{"formula": "Heusler MnRu2Sb", "xc": "SevenNet-0 (machine-learned potential)", "E_f [eV atom⁻¹]": -0.15}
{"formula": "BaCaZnS3", "sg": "Cmcm, no. 63", "xc": "LAK", "remark": "doubtful: it includes the strain energy of another functional's geometry", "E_f [eV atom⁻¹]": -1.97}